Computed values

| compound | symmetry | system | functional | remark | result |
|---|---|---|---|---|---|
| Zr6CI12 | R-3 | Te_{I} (3-fold site), 1 of 24 replaced | r2SCAN meta-GGA | - | theoretical widest gap near the Fermi level 0.983 eV; theoretical gap between filled and empty levels 0.000 eV |
| YHf2Rh3 | P4/mmm | (110) facet, 9.1 Å thick | HISS | - | theoretical band gap 0.00 eV |
| IrPt2 | P-3m1 | (10-10) facet, 21.5 Å thick | HSE06 hybrid DFT | - | work function 5.55 eV |
| PtNi3 | C2/m | (010) surface, 5.2 Å film | MACE-MPA-0 (machine-learned potential) | - | surface energy 2.20 J/m² |
| BaCaBiBr | R-3m | (10-11) facet, 4.5 Å thick | optB88-vdW | doubtful: it includes the strain energy of another functional's geometry | surface energy 0.47 J/m² |
| La2AsSb | - | film with its surfaces parallel to the (110) planes, approximately 9 Å thick, {100} in cubic notation, with yttrium replacing the outermost lanthanum | GGA-PBEsol | - | work function 4.17 eV |
| BaCaPt2Ga2 | P-3m1 | Mg substituting for Ca, 1 in 4 | HSE06 hybrid DFT | - | density of states within about 0.4 eV of the Fermi level 0.485 states/eV per atom |
| WMn2Si | P4/mmm | Ge_{Si}, 1 of 8 replaced | HSE06 hybrid DFT | doubtful | net spin moment of the cell 0.000 μB |
| CdPo | F-43m | (110) facet, 7.1 Å thick | TASK | - | electron affinity 3.24 eV |
| TaPt3Ni | C2/c | (001) facet, 4.4 Å thick | HSE12s | - | work function 5.10 eV |
| VAu | P21/m | (100) facet, 10.9 Å thick | TASK | - | work function 3.75 eV |
| SrMnIrP2 | I-4m2 | - | MACE-MPA-0 (machine-learned potential) | - | volume 18.1 Å³ per atom |